formula	space group	case	method	volume [Å³ per atom]
CdZn$_5$S$_6$	P3m1	0.5 GPa	Stillinger-Weber (force field)	20.4
Ga$_6$PN$_5$	P31m	biaxial ε$_∥$ = +1.5%, (0001) plane	DFT (PBEsol)	12.9
CoWP	Pnma	+0.5% uniaxial strain along [010]	r2SCAN meta-GGA	12.0
CsInCl$_4$	P4$_2$/nmc	biaxial ε$_∥$ = -0.75%, (001) plane	DFT (PBEsol)	37.2
NbMo	Pm-3m	-	MS2	16.5
BaPbTi$_2$O$_6$	Fm-3m	-	DFT (PBE)	12.8
LiSbTe$_2$	P-3m1	-1% axial strain in the [0001] direction	vdW-DF-cx	28.0
Mn$_6$PbGaC$_2$	P4/mmm	-	DFT (PBE)	11.8
Fe2SeTe	P4mm	-2.4% biaxial strain in the (001) plane	rev-vdW-DF2	18.9
Y$_2$Sc$_2$GaN$_5$	I4/mmm	-	PET-OMAD-S (machine-learned potential)	12.3
MgCd$_2$ZnO$_4$	P3m1	-	DFT (PBEsol)	14.0
Pb2GaTaN4	P4mm	at 9 GPa	CHGNet 0.3.0 (machine-learned potential)	14.2